Simulation summary

## pristine β-Si3N4(10-10), W atom (in F4W; bonded to 4 F, and to 2 N of the surface) of reacted WF6 (split into F4W (on N) and 2 × F (on Si)), 0.76 nm⁻² coverage
r²SCAN+rVV10 results
remark: other products may be lower
shortest bond length W-F: 1.86 Å
longest bond length W-F: 1.87 Å
bond length W-N (to the surface): 2.01 Å
height above the adsorbate-free surface's top heavy atom: 1.5 Å

## (2×2)-O/Ru(0001) (0.25 ML, hcp hollow), W atom (in F5W; bonded to 5 F, and to O of the surface) of the adsorbed product of the step WF6 → WF5* + F*, 0.99 nm⁻² coverage
r²SCAN+rVV10 results
remark: the product may have lower forms
shortest bond length W-F: 1.83 Å
longest bond length W-F: 1.98 Å
bond length W-O (to the surface): 1.77 Å
height above the adsorbate-free surface's top heavy atom: 2.1 Å